{"formula": "LaZnGa3", "sg": "I-4m2", "xc": "DFT (r2SCAN)", "D_calc [g/cm3]": 6.93, "decomposition energy (negative if stable) [meV per atom]": -8, "energy of cohesion [eV/atom]": 3.37, "DOS(EF) [per eV per atom]": 0.21}
{"formula": "zirconium trichloride", "sg": "P63/mcm", "xc": "r2SCAN+D4", "D_calc [g/cm3]": 3.02, "decomposition energy (negative if stable) [meV per atom]": 8, "expt.": "ZrCl3 (phase not stated): density = 3.05 g/cm³"}
{"formula": "NaBa2O", "sg": "Cmme", "xc": "r2SCAN+rVV10", "D_calc [g/cm3]": 2.93, "decomposition energy (negative if stable) [meV per atom]": -7, "energy of cohesion [eV/atom]": 3.54, "DOS(EF) [per eV per atom]": 0.49}
{"formula": "MgTi5Sb2O16", "sg": "Cmmm", "xc": "DFT (r2SCAN)", "D_calc [g/cm3]": 4.92, "decomposition energy (negative if stable) [meV per atom]": 21}
{"formula": "KAs8", "sg": "P-3m1", "xc": "DFT (r2SCAN)", "D_calc [g/cm3]": 4.93, "decomposition energy (negative if stable) [meV per atom]": 125, "energy of cohesion [eV/atom]": 2.70, "DOS(EF) [per eV per atom]": 0.22}
{"formula": "germanium carbide", "sg": "R-3m", "xc": "DFT (r2SCAN)", "D_calc [g/cm3]": 5.71, "energy of cohesion [eV/atom]": 5.24}
{"formula": "BeCrO4", "sg": "P3121", "xc": "DFT (r2SCAN)", "D_calc [g/cm3]": 2.72, "decomposition energy (negative if stable) [meV per atom]": -13, "energy of cohesion [eV/atom]": 5.23}
{"formula": "BaPdBi2", "sg": "Cmcm", "xc": "r2SCAN+rVV10", "D_calc [g/cm3]": 9.00, "decomposition energy (negative if stable) [meV per atom]": -15, "energy of cohesion [eV/atom]": 3.70, "DOS(EF) [per eV per atom]": 0.32}
{"formula": "ThRu2Ge2", "sg": "I4/mmm", "xc": "DFT (r2SCAN)", "D_calc [g/cm3]": 10.56, "decomposition energy (negative if stable) [meV per atom]": -66, "energy of cohesion [eV/atom]": 6.00, "DOS(EF) [per eV per atom]": 0.45}
{"formula": "Ag2Nb3TeS6", "sg": "Amm2", "xc": "DFT (r2SCAN)", "D_calc [g/cm3]": 5.70, "decomposition energy (negative if stable) [meV per atom]": -27, "energy of cohesion [eV/atom]": 4.72, "DOS(EF) [per eV per atom]": 0.33}
{"formula": "KLiO", "sg": "P213", "xc": "r2SCAN+rVV10", "D_calc [g/cm3]": 2.56, "energy of cohesion [eV/atom]": 3.37}
{"formula": "HgTe", "sg": "F-43m", "xc": "DFT (r2SCAN)", "D_calc [g/cm3]": 7.68, "energy of cohesion [eV/atom]": 1.57, "DOS(EF) [per eV per atom]": 0.005, "expt.": "density = 8.0855 g/cm³ (coloradoite, X-ray), cohesive energy = 71.7 kcal/mol"}